DFT results

Q: What does PBEsol on r2SCAN+rVV10 geometries give for a vacuum-separated ZrO2 (001) slab containing 6 cation planes and constructed from the antipolar orthorhombic structure (space group Pbca) (orientation indexed to a 10.1 × 5.3 × 5.1 Å cell, clean slab, 1 substitutional Ge at Zr sites in each 53 Å² lateral cell, dopants in the middle of the slab) (remark: not checked against measurements)?
A: The solution energy (taking up rutile GeO2 and giving off monoclinic ZrO2) is 0.935 eV per Ge and the magnitude of the change on doping in the vacuum-level step is 0.13 eV.